First-principles data

Compound & Symmetry & Theory & Result \\
\hline
Ru6Ga5Sb & #71 & r2SCAN meta-GGA & Sb 5s orbital occupancy per atom 1.3; band center ε_5s − EF of occupied Sb states -11.03 eV; Sb 5p orbital occupancy per atom 2.9; band center ε_5p − EF of occupied Sb states -5.16 eV \\
Ca2Mn2O5 & #8 & r2SCAN+U & Mn 3d orbital occupancy per atom 5.0; band center ε_3d − EF of occupied Mn states -4.23 eV; O 2p orbital occupancy per atom 5.2; band center ε_2p − EF of occupied O states -3.86 eV \\